Computed values

r2SCAN meta-GGA predicts that ordered Mo$_{0.5}$W$_{0.5}$Co$_{2}$ (space group #216) has an average DOS within approximately ±0.4 eV of the Fermi level of 1.059 states/eV per atom, a spin polarization near the Fermi level of -23.76 % and a largest local magnetic moment (spin contribution) of 1.735 Bohr magnetons.

PET-OMat-S (machine-learned potential) predicts that a neutral Te vacancy in Ge4SSe2Te (space group Pm) (32-atom cell, from the pure elements) (remark: doubtful: it includes the strain energy of another functional's geometry) has an energy of formation of 1.43 eV.

DFT (PBEsol) gives the (100) surface plane of ZnSn$_{2}$O$_{3}$ (space group #12) (4.4 Å slab) an electron affinity χ of 3.89 eV.

PBE+D3(BJ) gives $\mathrm{S_{Se}}$ in Se (space group #152) (1 in every 27 substituted) a length of lattice vector a of 4.080 Å, a unit-cell edge length c of 5.104 Å, an avg. dopant–NN distance (2 neighbors) of 2.282 Å and a ΔV$_{atom}$/V$_{atom}$ of -0.181 %.